Simulation summary

half-Heusler TiCoSb (F-43m) (uniaxially strained by -1.2% along [110]) was studied in r²SCAN, where its static permittivity equals 29.2.

Within PBE, Na3Cl2I (P-3m1) ((0001) plane strained biaxially by +0.8%) is found to have a static permittivity of 7.7.